Within hybrid DFT (HSE06), Cu2(CO3)Br2 (space group C2) is found to have a calculated band gap E_g of 2.25 eV.